transition-state theory on r2SCAN+rVV10 gives the reaction O-H* + MoCp2H2 → O-MoH(C5H5)2* + H2 (MoCp2H2 = bis(cyclopentadienyl)dihydridomolybdenum) on amorphous SiO2 with 4.1 OH per nm² (1.45 nm² cell, gas at 10 Pa) (remark: not checked against measurements; one patch of a glass that a learned potential made; the reference surface relaxed to a lower form; the slab has a lower form; the surface rearranged as it relaxed) a log10(A_des / s⁻¹) for the gaseous product at 250 °C of 12.3 and a log10 of the desorption rate constant of the gaseous product in s⁻¹ at 250 °C of 12.6.